DFT results

According to r²SCAN, CuZn3Te4 (space group P-43m) (+1% biaxial strain in the (110) plane) has a volume of 27.8 Å³ per atom.